First-principles data

When In substituting for Ge in GeSi3C3Sn (P3m1) (1 in 4) is calculated with PBE+D3(BJ) (remark: doubtful: it includes the strain energy of another functional's geometry), the substitution energy is 0.16 eV.
We ran DFT-PBE on a neutral Mo vacancy in ZrMoTe8 (P422) (40-atom cell, from the pure elements) and found that its formation energy is 1.87 eV.
When CdZnGeO4 (Pmma, No. 51) is calculated with DFT-PBEsol (remark: doubtful), the hole mass (harmonic mean over directions) is 2.946 m_e.
We ran DFT-PBE on In substituting for Pd in PdNi (R-3m) (6.25% In) and found that its density of states within about 0.4 eV of the Fermi level is 1.384 states/eV per atom, its spin polarisation near the Fermi level is -59.31 % and its largest spin moment on one atom is 0.818 μB.
When the (100) surface of PtPdSi2 (Pmn21) (3.5 Å film) is calculated with DFT-PBEsol, the calculated band gap is 0.00 eV.
We ran DFT-PBE on a neutral Ge interstitial (Ge_i) in SnSi6Ge7 (Cm, No. 8) (42-atom simulation cell) and found that its largest shift of a host atom is 1.794 Å.
We ran LAK on Ge-site Sb (Sb_Ge) in GeSi7 (P3m1, No. 156) (substituted fraction x = 1/4) (remark: doubtful: it includes the strain energy of another functional's geometry) and found that its substitution energy is 1.43 eV.
When a (11-20) slab of GaAlN2 (R3m, No. 160) (thickness t = 4.7 Å) is calculated with DFT-PBE, the ionization energy is 5.37 eV.
When a (100) thin film of ScAg2 (~7 Å thick, outermost Ag replaced by Au) is calculated with DFT-PBE, the work function is 3.85 eV.
When Ga2NP (P3m1) is calculated with WC, the density of states within about 0.4 eV of the Fermi level is 0.078 states/eV per atom.
When Cs2MnHgF6 (Fm-3m, No. 225) is calculated with DFT-PBEsol, the density is 5.207 g/cm³, the mean distance to the nearest neighbour is 2.227 Å, the lattice constant a is 9.323 Å and the mean distance from Cs to its 12 nearest neighbours is 3.335 Å.
We ran DFT-PBEsol on Cd3SSe2 (Immm, No. 71) and found that its formation energy is -0.49 eV per atom.